DFT results

[r2SCAN meta-GGA] tetragonal La₃Mg₃Ru₂ (P4/mmm), (001) slab: adsorption energy of intact H₂O (r²SCAN) = -0.73 eV
[r2SCAN meta-GGA] orthorhombic NbPtGe (Pnma), (112) slab: E_vac − E_F = 4.8 eV
[RPBE] tetragonal HfZnAl₂ (P4/mmm), (111) slab: DFT-RPBE adsorption energy E_ads of O = -1.88 eV, RPBE E_ad(CO) = -1.39 eV, ΔE_O* − ΔE_CO* from RPBE = -0.50 eV
[DFT (PBEsol)] Cr₂AlC MAX phase: calculated E_gap = 0.0 eV; vs measured: band gap 0 eV (MAX phase, a metal, no gap)
[r2SCAN meta-GGA] HoTl (Pm-3m), (111) surface: E_vac − E_F = 3.7 eV
[r2SCAN+rVV10] Na4OBr2 (I4/mmm): shear modulus of elasticity = 18 GPa, Young's modulus (Y) = 45 GPa
[r2SCAN meta-GGA] triclinic CuC₃H₆S₃I (P1̄): ion-clamped dielectric constant (r²SCAN) = 3.84
[HSE06 hybrid DFT] Mg2In2Se5 (P-3m1): calculated minimum direct band gap = 1.45 eV, calculated band-gap energy (incl. SOC) = 1.31 eV
[r2SCAN+rVV10] triclinic VSe₅ (P1̄): ΔE_f = -0.3 eV atom⁻¹
[G₀W₀@r2SCAN (with r2SCAN's spin-orbit coupling added)] orthorhombic Na₂W₂O₇ (Cmc2₁): calculated minimum direct band gap (G0W0+SOC) = 4.18 eV, calculated minimum direct gap minus fundamental gap from G0W0 with spin-orbit coupling = 0.26 eV
[r2SCAN+rVV10, against HSE06's band edges] monoclinic V₂O₅ (C2/m), Sn_V defect: donor transition level below the conduction band minimum = 1.31 eV, acceptor level position above E_v = 1.82 eV, deepest defect level measured from the nearest band edge = 1.56 eV, defect-related photoluminescence (PL) peak energy = 0.88 eV, defect capture barrier E_b (classical) = 0.22 eV
[RPA on RPBE's orbitals, for r2SCAN's lowest face] orthorhombic Sr₂IrAl (Amm2): surface formation energy calculated within the random-phase approximation (RPA) = 0.47 J/m^2
[r2SCAN meta-GGA] alpha-Ti: bulk modulus = 118 GPa; vs measured: bulk modulus 107.7 GPa (293 K)
[r2SCAN meta-GGA] monoclinic Sc₁₅IrGe₃₂ (Cm): net magnetization = 0.0 μ_B/atom
[r2SCAN meta-GGA] trigonal SrMg₂Bi₂ (P3̄m1): shear modulus of elasticity = 26 GPa, Young's modulus (Y) = 62 GPa
[HSE06, as a correction to r2SCAN+rVV10] α-LiGaO₂, (101̄4) slab: ionisation energy calculated with HSE06 = 7.16 eV, HSE06 electron affinity of the most stable surface = 0.92 eV
[r2SCAN+rVV10] monoclinic Ca₂BiCrO₆ (P2₁/c): shear modulus of elasticity = 81 GPa, Young's modulus (Y) = 209 GPa
[HSE06 hybrid DFT] SrCuScTe3 (Cmcm): calculated E_gap = 1.0 eV
[HSE06 hybrid DFT] Cs13Nb2In6As10 (P-1): calculated minimum direct band gap = 0.70 eV
[revTPSS] tetragonal Mg₄Ni (I4/m): ΔE_f = 0.0 eV atom⁻¹
[r2SCAN meta-GGA] hexagonal SrPd₃Zn₂ (P6/mmm), (303̄1) slab: surface energy per unit area = 1.2 J/m^2
[r2SCAN meta-GGA] tetragonal Ca₂VPt₇P₃ (I4̄m2): shear modulus of elasticity = 57 GPa, Young's modulus (Y) = 154 GPa
[r2SCAN meta-GGA] Ba3SnO4 (P21/c): net magnetization = 0.0 μ_B/atom
[DFT (PBEsol)] RuSb (Pnma): net magnetization = 0.0 μ_B/atom
[r2SCAN meta-GGA] rhombohedral Ti₂VMo₂ (R3̄m): shear modulus of elasticity = 49 GPa, Young's modulus (Y) = 134 GPa
[r2SCAN+rVV10] triclinic ScSeS (P1̄): net magnetization = 0.0 μ_B/atom
[r2SCAN meta-GGA] rhombohedral YFe₃ (R3̄m): mean atomic volume = 16 Å3/atom
[r2SCAN meta-GGA] Ni47AuGe16 (I4/mmm): shear modulus of elasticity = 92 GPa, Young's modulus (Y) = 241 GPa
[r2SCAN+rVV10] hexagonal Ca₃SbBO₃ (P6₃/mmc), (112̄8) slab (remark: about 1.2 eV less on a face of like energy): EA (semi-local DFT) = 1.74 eV, depth of the valence band maximum below the vacuum level in semilocal DFT = 4.26 eV
[r2SCAN+rVV10] Na2CN2 (C2/m): ΔE_f = -0.6 eV atom⁻¹
[r2SCAN meta-GGA] tetragonal Er₅GeS₄ (I4/m), (310) slab (remark: on (310), N next to Er, H to Er and Ge): r2SCAN NH₃* dissociation barrier = 1.05 eV, NH₃ dissociation barrier starting from the gas-phase molecule at the r2SCAN level = 0.10 eV, adsorption energy ΔE_ads of NH₃ dissociated into neighboring fragments, calculated with r2SCAN = -0.44 eV, r2SCAN saddle-point energy for NH₃ dissociation = 0.096 eV
[r2SCAN meta-GGA] hexagonal MnFeAs (P6̄2m), (112̄1) slab: r²SCAN ΔE_ads(O) = -0.98 eV, r²SCAN ΔE_ads(N) = -0.36 eV, r2SCAN-calculated ΔΔE_ads(N − O) = 0.619 eV